DFT results

Q: What does OFR2 give for MgIr2Ga2 intermetallic (P4/mbm) (at 1.5 gigapascals)?
A: The volume is 14.8 Å³ per atom.

Task: estimate the r²SCAN+SOC result for Ti5C3P2 (R-3m).
Answer: volume 12.1 Å³ per atom